Compound; Space group; Case; Functional; Remark; Isotropic ²⁹Si hyperfine coupling a [MHz]; Axial ²⁹Si hyperfine coupling b (A∥ = a + 2b) [MHz]
diamond cubic Si; Fd-3m; interstitial Ge, charge +1, spin 1/2, about C3v symmetry, nucleus: Si with 4 Si at 2.35 to 2.41 Å, 2.97 Å from the atom with the most spin, mean of 3 alike; r²SCAN on HSE06 geometries; "this charge is never the stable one; probably depends on the cell's size; the isotropic part lacks core polarization"; -12.3; -1.08